Simulation summary

Compound	Symmetry	Theory	DOS within ~0.2 eV of EF [states/eV per atom]	Mean Fermi speed [10⁵ m/s]	VRH shear modulus G [GPa]	Isotropic Young's modulus in the Voigt–Reuss–Hill (VRH) scheme [GPa]	Elastic stiffness c11 [GPa]	Elastic stiffness c12 [GPa]
Cu3Ti	Fm-3m	HSE06	0.657	3.984	35.86	99.11	151.1	134.2